Simulation summary

- clean Rh(111), surface Rh atom (bonded to H and 9 Rh; level with the adsorbate-free surface's top heavy atom) beside reacted Ta(NMe2)5 (split into C8H24N4Ta (on Rh) and C2H6N (on Rh)), adsorbed at a surface density of 1.01 × 10¹⁴ per cm²: r²SCAN on r²SCAN+rVV10 geometries (remark: other products may be lower) ground-state Bader charge of Rh -0.03 e, Bader charge on Rh in the core-hole state, including the charge of the hole -0.14 e